[DFT (r2SCAN)] Nb14VW (P4/mmm): g(EF) = 1.14 per eV per atom
[r2SCAN+rVV10] MnCrS4 (C2/m): shortest Mn–S distance = 2.34 Å, shortest Cr–S distance = 2.36 Å
[r2SCAN+rVV10] monoclinic LaIn2AlSe6 (C2/c, no. 15): E_form = -1.09 eV per atom
[r2SCAN+rVV10] tetragonal ReOBr4 (I4/m, no. 87): Vzz(Re) = -24.4 ×10²¹ V/m², EFG asymmetry (Re) = 0.00, magnitude of the Re quadrupole coupling constant = 1144 MHz, highest ν_NQR(Re) = 343 MHz, Vzz(O) = 1.18 ×10²¹ V/m², EFG asymmetry (O) = 0.00